Simulation summary

silanol-terminated SiO₂(101) in the α-cristobalite structure, α_OH = 4.9 OH/nm² (single silanols only), reaction O-Mn(C5H5)* + H2O + H2O → O-Mn(OH)* + CpH + H2O (co-reactant's ligand exchange; following O-H* + MnCp2 → O-Mn(C5H5)* + CpH; the grafted Mn is bonded to one O and one OH of the surface), 1.63 nm² surface cell by r2SCAN+rVV10 (remark: the reference surface isn't in its lowest form; the reference surface relaxed to a lower form) → length of the longest of 5 scissile Mn–C bonds in the TS geometry 3.30 Å, lower bound on the imaginary mode frequency at the first-order saddle point 1087 cm⁻¹